Compound, Space group, Functional, Remark, ΔH_mix relative to Ca2Ni5Zn5 (P-3m1) and Cd2Ni5Zn5 (P-3m1) [meV/atom]
Ca1 Cd1 Ni5 Zn5, "P3m1, No. 156", PBE+rVV10L, doubtful: it includes the strain energy of another functional's geometry, 1.548